First-principles data

rev-vdW-DF2 predicts that the band of the symmetric Si-B stretch of BH2 bonded to two Si (mixed with the motion of the slab's own bonds; one mode per cell) at the reacting site after the step B2H6(g) → BH3* + BH3(g) (at the two atoms of one dimer (bare Si and bare Si)) on otherwise H-terminated Si(001)-2×1 (in-plane cell area of 2.4 nm²) (remark: not checked against measurements; the product may have lower forms) has an IIR per cell (E ⊥ surface) of 0.3 km/mol. DFT (PBEsol) gives the band of the symmetric Si-C stretch of CH3 bonded to Si (mixed with the motion of the slab's own bonds; one mode per cell) at the reacting site after the step O-H* + SiMe3(NMe2) → O-SiMe2(NMe2)* + CH4 on amorphous SiO2 with a surface OH density of 4.1 nm⁻² (in-plane cell area of 1.5 nm²) (remark: not checked against measurements; one small patch, and a learned potential made the glass; the product may have lower forms; less sure, as it couples to atoms that were held; rough, from few k-points) a per-cell infrared absorption intensity summed over x and y in the surface plane of 22 km/mol.